DFT results

formula & symmetry & system & method & ΔE_sub [eV] \\
\hline
Ba₂Mg₁₇ & R3̄m, rhombohedral & Ba-site Ca, sublattice concentration 1/4 & PET-MAD-S 1.6 (machine-learned potential) & 0.4 \\